Calculated properties

formula & case & method & remark & absolute value of C_Q(¹⁷O), averaged over 21 sites [MHz] & min abs(C_Q) of ¹⁷O over 21 sites [MHz] & upper end of the range of ¹⁷O C_Q magnitudes across 21 sites [MHz] & standard deviation (1σ) of the magnitude of the ¹⁷O quadrupolar coupling constant C_Q over 21 sites [MHz] \\
\hline
amorphous InGaZnO_x (In/Ga/Zn molar ratio 2/1/3) & O atom (of those within 4 Å) whose 1s level changes most at an O vacancy holding one H (charge +1) & HSE06 on r²SCAN geometries & such values missed their lab check; a learned potential made the glass; some sites include a lasting rearrangement of the glass & 2.93 & 1.01 & 5.85 & 1.39 \\